Calculated properties

At the DFT (r2SCAN) level, cubic NiSi<sub>2</sub> in Fm-3m (CaF2 prototype, tensile axis ∥ [110], all other σ<sub>ij</sub> = 0) (remark: past the first instability in r2SCAN) shows a true stress at 17.5% tensile strain of 21.0 GPa, a true stress at 20% tensile strain of 22.5 GPa, a true stress at 22.5% tensile strain of 23.2 GPa, a true stress at 25% tensile strain of 22.8 GPa and a true stress at 27.5% tensile strain of 19.2 GPa.
At the DFT-PBEsol level, NaCl in Fm-3m (in tension along [111], other stresses relaxed) (remark: past the first instability in r2SCAN) shows a true stress at 37.5% tensile strain of 11.2 GPa, a true stress at 40% tensile strain of 11.5 GPa, a true stress at 42.5% tensile strain of 11.8 GPa, a true stress at 45% tensile strain of 12.0 GPa, a true stress at 47.5% tensile strain of 12.2 GPa and a true stress at 50% tensile strain of 12.2 GPa.
According to RPBE, a periodically ordered alloy containing 1 Hf_Ru per 16 Ru lattice sites in Ru in P6<sub>3</sub>/mmc (neutral Ru<sub>15</sub>Hf supercell, space group P-6m2, uniaxial tension along [0001], all other stress components relaxed) has a true stress at 15% tensile strain of 30.3 GPa and a true stress at 17.5% tensile strain of 29.3 GPa.
According to DFT-PBEsol, an ordered alloy with Si on 1 of 8 Ga sites in GaN in P63mc (wurtzite structure, neutral Ga7SiN8 cell of symmetry P3m1, in tension along [0001], other stresses relaxed) has a true stress at 13.8% tensile strain of 23.6 GPa and a true stress at 15% tensile strain of 22.4 GPa.